According to MACE-MPA-0 (machine-learned potential), marcasite-type FeP$_{2}$ (space group Pnnm, no. 58) has a lowest zone-center optical phonon frequency (negative if imaginary) of 206.0 cm⁻¹. At the DFT-LDA level, Be3MgO4 (space group Pm) shows a Debye temperature from elastic constants of 908.7 K. According to DFT (PBE), a two-dimensional structure of MoTe$_{2}$ has a valence band maximum below the vacuum level of 4.89 eV. According to DFT (PBEsol), Ti$_{2}$CuAl (space group Pmmm, no. 47) (+4.5% shear deformation between [001] and [100]) has a mean density of states in a window of roughly ±0.2 eV centred on E$_{F}$ of 0.968 states/eV per atom, a strain energy E$_{s}$ of 4.114 meV/atom and a shear stress τ of 1.948 GPa. At the r2SCAN+D3(BJ) level, TiBr$_{4}$ (space group C2/c, no. 15) ((001) plane strained biaxially by -1.2%) shows a largest Ti–ligand distance in the first coordination shell of 2.718 Å and a (001) out-of-plane strain of 0.468 %. According to rSCAN, Li5NCl2 (space group R-3m) (at 12 GPa) has an atomic volume of 11.1 A^3/atom. According to r2SCAN meta-GGA, CdHg2ZnTe4 (space group Pmm2) (+2.4% uniaxial strain along [001]) has an atomic volume of 33.7 A^3/atom. According to PET-OMat-S (machine-learned potential), Ti$_{3}$HfCN$_{3}$ (space group R3m, no. 160) ((0001) plane strained biaxially by -1%) has a strain energy E$_{s}$ of 3.213 meV/atom and a direction-averaged in-plane stress σ$_{ip}$ (positive for tension) of -5.061 GPa. At the GW (G0W0@PBEsol) level, GaAlN$_{2}$ (space group P3m1, no. 156) (+2% [11-20] uniaxial strain, lateral dimensions fixed) shows a calculated bandgap of 4.11 eV. According to EAM (force field), L12 AuCu$_{3}$ (space group Pm-3m, no. 221) ((001) plane strained biaxially by -0.8%) has a strain energy E$_{s}$ of 0.875 meV/atom and a direction-averaged in-plane stress σ$_{ip}$ (positive for tension) of -1.381 GPa. At the MACE-MPA-0 (machine-learned potential) level, W3Zr2N5 (space group R-3m) (remark: without LO-TO splitting) shows a highest Γ-point phonon frequency of 519 cm⁻¹. According to DFT-LDA, Cr$_{2}$BiBr$_{2}$I (space group Pmm2, no. 25) (remark: doubtful: the k-mesh, or the interpolation on it, may be too coarse) has a net spin moment of 1.10 μB/atom. At the HSE06@PBE level, a two-dimensional structure of WMo$_{3}$S$_{8}$ (uniaxial ε = +4.5% along the shortest lattice translation) shows a CBM depth below vacuum of 4.12 eV. At the PBE+U level, ScAg$_{2}$NiF$_{7}$ (space group Imma, no. 74) shows a maximum spin magnetic moment on a single atom of 1.840 μ_B. According to PBE+U, Mn$_{3}$SnO$_{8}$ (space group P6$_{3}$mc, no. 186) has a net spin moment of 0.75 μB/atom. According to PW91, HfGeO4 (space group P-421m) has an electron band mass of 0.43 m0.